Ta2V2WCr (space group P4mm) by DFT-PBEsol => mean density of states in a window of roughly ±0.4 eV centred on EF 1.076 states/eV per atom, highest zone-center phonon frequency of the computed cell 297.9 cm⁻¹, ΔE_mix vs. P4/mmm Ta4WCr and P4/mmm V4WCr 22.00 meV atom⁻¹